Compound  Space group  Case  Theory  Calculated energy gap [eV]
Ta2RuNiSi2(11-20)  R3m  6.1-Å-thick slab  HSE06  0.00
Mn3Sb  -  (111) film, about 9 Å thick, with Rh for the outermost Mn  PBEsol+DMFT  0.00